First-principles data

Compound, Space group, Method, Remark, ω_max(Γ) [1/cm]
RuCoMnNi, "Pmmm, no. 47", GGA-PBE, without LO-TO splitting, 251